Computed values

1. K5PdO2I (space group P4/mmm), neutral I vacancy, 36-atom cell: DFT (r2SCAN) mean radial shift ⟨Δr⟩ of the defect's first neighbours (negative if inward) 0.009 angstrom, displacement d_max of the most displaced host atom 0.016 angstrom
2. PdAu2In6 (space group Immm), (001) slab, 6.9 Å thick: DFT-PBEsol near-Fermi-level density of states (DOS, window half-width ≈ 0.2 eV) 0.475 states/eV per atom
3. Hf4NbZn5 (space group P4/mmm), neutral Nb_Zn center (site 2 of 3), periodic cell with 40 atoms: DFT (r2SCAN) near-Fermi-level density of states (DOS, window half-width ≈ 0.4 eV) 0.475 states/eV per atom
4. LiO (space group P-6m2), (11-20) slab, 6.2 Å thick: DFT (r2SCAN) E_surf 1.0 J/m^2